Calculated properties

With LDA, we obtain for La$_{4}$SeS$_{3}$ in No. 221 (remark: doubtful: it includes the strain energy of another functional's geometry) a ΔE$_{mix}$ vs. Fm$\bar{3}$m LaS and Fm$\bar{3}$m LaSe of 15.96 meV/atom.